Cs3BiSbBr9 (space group P3m1)
functional: r²SCAN
remark: doubtful: it includes the strain energy of another functional's geometry
Cs<sub>3</sub>Bi<sub>2</sub>Br<sub>9</sub>–Cs<sub>3</sub>Sb<sub>2</sub>Br<sub>9</sub> mixing energy (P-3m1 endmembers as reference): -0.187 meV/atom